Formula  Space group  Case  Functional  Lowest optical phonon frequency at Γ (imaginary shown as negative) [cm⁻¹]
zinc germanium nitride  P3m1, No. 156  (0001)-plane biaxial strain: +2.25%  PET-OMat-S+D3(BJ) (machine-learned potential)  123.2
SnSSe  -  sheet  GGA-PBEsol  -104.6
trigonal BaSi2  P-3m1  -  WC  143.6
SnSi$_{2}$  I$\bar{4}$m2, No. 119  (110)-plane biaxial strain: +0.8%  r²SCAN  70.10
Sn2NCl  P-4m2  -  DFT-LDA  -43.50
tungsten disulfide  -  2D form  SevenNet-0 (machine-learned potential)  210.5
AgBiPCl  -  2D form, biaxial strain ε$_{∥}$ = +2%  r²SCAN  20.76
tin dioxide  C2/c, No. 15  -  GGA-PBEsol  -107.2